Relaxed structures from a DFT study of Er on Si's site in GeSi3 (P-4m2)

They can include metastable forms and reference structures, such as a clean host or a free molecule. Learned potentials proposed many of the starting structures, and made any amorphous part.

A periodic cell (ErGe12Si35, charge -1), relaxed in r2SCAN:
48
Lattice="-3.8855 -7.7711 -5.4926 3.8855 -7.7711 5.4926 -7.7711 3.8855 5.4926" pbc="T T T"
Si -6.078 -5.816 -2.583
Si -1.956 -11.611 -1.508
Si -5.854 -7.78 -1.38
Si -1.858 -7.775 -1.38
Si -5.863 -3.851 -1.376
Si -1.859 -3.833 -1.377
Ge -3.851 -11.65 -0.032
Ge -3.853 -7.753 -0.037
Ge -3.847 -3.854 -0.044
Ge -7.783 -3.841 0.026
Si -3.835 -5.793 1.34
Er 0.007 -13.64 1.354
Si -0.005 -9.76 1.351
Si -3.87 -9.702 1.359
Si -7.744 -5.818 1.376
Si 0.028 -5.832 1.375
Si -7.707 -1.912 1.425
Si -3.833 -1.937 1.383
Si 0.04 -1.906 1.364
Si -5.811 -9.706 2.705
Si -1.937 -9.723 2.718
Si -9.697 -5.772 2.7
Si -5.762 -5.788 2.673
Si -1.913 -5.822 2.722
Si -5.763 -1.924 2.729
Si -1.896 -1.914 2.719
Si -9.455 -1.91 2.921
Si -5.77 -11.688 3.99
Si 1.919 -7.838 3.974
Si -5.776 -7.724 3.987
Si -1.92 -7.777 4.056
Si -5.808 -3.876 4.06
Si -1.909 -3.869 4.053
Si -5.806 0.02 4.066
Ge -7.755 -7.601 5.253
Ge -3.874 -7.778 5.46
Ge 0.041 -7.792 5.451
Ge -7.723 -3.902 5.528
Ge -3.863 -3.881 5.458
Ge -7.722 0.019 5.53
Ge -3.89 -0.026 5.517
Si -3.9 -5.832 6.842
Si -0.021 -5.847 6.835
Si -3.894 -1.965 6.893
Si -5.849 -5.877 8.156
Si -1.938 -5.843 8.152
Si -5.831 -1.954 8.221
Ge -3.879 -4.111 10.714

A periodic cell (ErGe24Si71, charge -1), relaxed in r2SCAN:
96
Lattice="7.7711 0 -10.9852 3.8855 11.6566 -5.4926 7.7711 3.8855 10.9852" pbc="T T T"
Si 9.728 9.717 -13.74
Si 9.708 7.781 -12.391
Si 13.636 11.622 -12.351
Si 9.66 11.638 -12.348
Ge 7.775 7.795 -10.986
Ge 11.652 7.774 -10.992
Ge 11.649 11.662 -10.999
Ge 7.744 11.628 -10.943
Si 11.628 5.831 -9.587
Si 7.761 5.864 -9.6
Si 7.761 9.698 -9.571
Si 11.655 9.721 -9.587
Si 15.516 13.578 -9.61
Er 7.797 1.953 -9.492
Si 9.694 5.819 -8.247
Si 9.713 9.709 -8.242
Si 13.596 9.706 -8.238
Si 10.039 1.94 -8.027
Si 5.775 3.903 -6.853
Si 5.82 7.757 -6.898
Si 9.711 7.763 -6.9
Si 13.584 7.768 -6.892
Si 5.842 11.616 -6.941
Si 9.699 11.661 -6.901
Si 13.595 11.656 -6.9
Si 9.756 3.914 -6.845
Ge 7.765 3.875 -5.5
Ge 7.766 7.763 -5.499
Ge 11.647 7.772 -5.487
Ge 7.759 11.658 -5.494
Ge 11.645 11.672 -5.511
Ge 15.537 11.654 -5.493
Ge 3.864 3.903 -5.444
Ge 11.671 3.921 -5.445
Si 3.873 1.941 -4.087
Si 7.756 1.942 -4.088
Si 3.879 5.841 -4.077
Si 7.774 5.824 -4.092
Si 3.884 9.684 -4.121
Si 7.764 9.713 -4.096
Si 11.63 9.739 -4.114
Si 15.533 9.717 -4.087
Si 11.71 13.605 -4.087
Si 15.563 13.602 -4.09
Si 11.681 5.856 -4.047
Si 9.703 1.938 -2.755
Si 1.955 5.855 -2.765
Si 5.818 9.715 -2.766
Si 9.703 9.714 -2.752
Si 13.561 9.734 -2.782
Si 9.78 13.597 -2.76
Si 5.81 1.941 -2.749
Si 5.831 5.827 -2.746
Si 9.715 5.827 -2.741
Si 13.617 5.837 -2.724
Si 13.635 13.598 -2.744
Si 13.574 3.845 -1.452
Si 1.961 3.921 -1.447
Si 5.824 3.886 -1.4
Si 9.714 3.883 -1.403
Si 5.824 7.78 -1.41
Si 9.707 7.775 -1.399
Si 13.575 7.817 -1.435
Si 9.706 11.656 -1.406
Si 13.601 11.657 -1.402
Ge 15.54 7.952 -0.156
Ge 3.877 3.882 -0.002
Ge 7.769 3.883 -0.001
Ge 11.659 3.882 -0.004
Ge 7.759 7.768 0.001
Ge 11.652 7.771 0.001
Ge 7.782 11.594 0.03
Ge 11.649 11.654 -0.007
Si 3.974 1.946 1.409
Si 7.711 5.829 1.403
Si 11.562 5.829 1.405
Si 7.792 9.682 1.445
Si 11.649 9.715 1.404
Si 11.642 13.599 1.399
Si 5.787 5.822 2.745
Si 9.639 5.822 2.731
Si 13.593 9.701 2.738
Si 9.672 13.571 2.709
Si 13.604 13.564 2.726
Si 9.726 9.69 2.772
Si 13.301 5.828 2.92
Si 5.815 3.883 4.092
Si 9.711 3.889 4.092
Si 9.714 7.753 4.106
Si 9.708 11.651 4.09
Ge 11.648 15.38 5.337
Ge 7.763 3.885 5.488
Ge 7.761 7.77 5.491
Ge 11.655 11.626 5.489
Si 7.771 5.831 6.898
Si 9.709 5.823 8.242
